compound, functional, nearest surface Ru distance from adsorbate C [Å], nearest surface Ru distance from adsorbate O [Å], r(C–H) within the adsorbate [Å], d_max(C-C) within the adsorbate [Å], r(C–O) within the adsorbate [Å]
CH3C(CH)CHC(CH3)CH2O on Ru(10-11), rev-vdW-DF2, 2.05, 2.07, 1.15, 1.52, 1.45